crystal & case & functional & remark & result \\
\hline
a-HfO2 (6.7 OH/nm²) & reaction O-H* + HfCl4 → O-HfCl3* + HCl at a full inhibitor layer of 1,2,4-triazole (bound by triazole + OH* → C2H2N3* + H2O; 4.2 per nm²), A = 1.19 nm², P = 10 Pa & transition-state theory on rev-vdW-DF2//r²SCAN+rVV10 & not checked against measurements; from a constrained structure, not a true saddle; one patch of a glass that a learned potential made; with estimated vibrations & lg(r_net / s⁻¹) per site, competing pathways excluded, T = 150 °C -18.0; lg(r_net / s⁻¹) per site, competing pathways excluded, T = 250 °C -14.2; lg(r_net / s⁻¹) per site, competing pathways excluded, T = 350 °C -12.1 \\
TiN(111) ending in a complete oxygen layer at the would-be nitrogen sites, with every third O atom bonded to H & reaction Ru(tmm)(CO)3 → Ru(tmm)(CO)2* + CO (Ru(tmm)(CO)3 = tricarbonyl(trimethylenemethane)ruthenium) at a full inhibitor layer of 3-hexyne (bound by hexyne + H* → C6H11*; 3.1 per nm²), less one molecule per cell,, surface cell area 1.62 nm² & rev-vdW-DF2//r²SCAN+rVV10 & not checked against measurements; a spectator ligand has slipped on or left its metal; from a constrained structure, not a true saddle; the true top may be higher & transition-state level, with the zero of energy at the separated reactants 2.73 eV; activation barrier relative to the adsorbed state 3.13 eV; ETS(inhibited) − ETS(uninhibited), each at its best site 1.53 eV \\